According to MACE-MPA-0 (machine-learned potential), As1 Ir1 O4 (space group C2/c) has a Voigt–Reuss–Hill shear modulus of 49.01 GPa, a modulus of elasticity (Hill average) of 127.2 GPa, a Hill-averaged Poisson ratio of 0.298, a longitudinal sound velocity vl (polycrystalline) of 4.792 km/s, an isotropic aggregate VS of 2.570 km/s and a Debye characteristic temperature from elastic data of 369.6 K. At the MACE-MPA-0 (machine-learned potential) level, Al2 Co1 Sn2 (space group C2/m) shows a Voigt–Reuss–Hill shear modulus of 17.50 GPa, a modulus of elasticity (Hill average) of 48.66 GPa, a Hill-averaged Poisson ratio of 0.391, a longitudinal sound velocity vl (polycrystalline) of 4.000 km/s, an isotropic aggregate VS of 1.696 km/s and a Debye characteristic temperature from elastic data of 213.4 K.